DFT results

compound & space group & functional & cell volume per atom [A^3/atom] \\
\hline
Y2NBr3 & C2/m & HSE06 & 29 \\